Computed values

Q: What does PET-OMat-S+D3(BJ) (machine-learned potential) give for Kr (Fm$\bar{3}$m, No. 225) (at 2 gigapascals)?
A: The average volume per atom is 39 Å3/atom.